compound  space group  functional  volume [Å³ per atom]
In3Te2Se2  C2/m  r2SCAN+rVV10  27.8